DFT results

tetragonal WMgSr2O6, Nb-on-W substitution (Nb_W), in the growth environment that most promotes this defect by r2SCAN with HSE06 band edges → defect formation energy at mid-gap 0.00 eV
OsAgRbCl6 [#1] by r2SCAN+rVV10 → Os-site μ_spin magnitude (incl. SOC) 1.04 μB
MnS2O8 [#2] by r2SCAN+U+rVV10 → single-crystal elastic constant C45 -2.8 GPa, single-crystal elastic constant C46 13.8 GPa, single-crystal elastic constant C56 -12.6 GPa
Li2B3O4F3 [#19], 300 K by r2SCAN → % of heat-carrying phonon scattering from 4ph processes 11, wave-like tunneling share of κ_L in percent 33
CrNi12Zn3 [P4/mmm] by r2SCAN + SOC → local orbital moment on Cr for spin quantisation along the c axis 0.010 μB, orbital magnetic moment of chromium with spins along the a axis 0.002 μB
PtPd4W [#10] by r2SCAN → principal EFG component V_zz at the Pt site 5.80 ×10²¹ V/m², EFG asymmetry parameter η at the Pt site 0.55
Bi2ZnSr6 [#189] by r2SCAN+rVV10 → principal EFG component V_zz at the Bi site 5.05 ×10²¹ V/m², EFG asymmetry parameter η at the Bi site 0.00, modulus of the bismuth nuclear quadrupole coupling e²Qq/h 51.6 MHz, maximum bismuth nuclear quadrupole resonance (NQR) frequency 8.59 MHz
LaPdHg [P-62m] by r2SCAN → modulus of the mercury nuclear quadrupole coupling e²Qq/h 27.9 MHz, maximum mercury nuclear quadrupole resonance (NQR) frequency 15.9 MHz
VTe2/1L-Bi2Te3 contact by r2SCAN+rVV10 → shift of the vacuum level caused by the 2D overlayer -0.027 eV
wolframite-type VInO4 [#13], Mo-on-vanadium substitution (Mo_V), in the growth environment that most promotes this defect by r2SCAN with HSE06 band edges (remark: further charges may be stable) → defect formation energy at the valence band maximum (q = +1) -2.48 eV, defect formation energy at the valence band maximum (q = 0) 0.26 eV
Bi3Sr2Ba3 [#193] by r2SCAN+rVV10 → net spin moment 0.00 μB per atom
rhombohedral MgPSe3(0001) with a 4H SiC(0001)A overlayer by r2SCAN+rVV10 with HSE06 band edges → hole barrier from SiC into MgPSe3 -1.54 eV, electron barrier from MgPSe3 into SiC -1.40 eV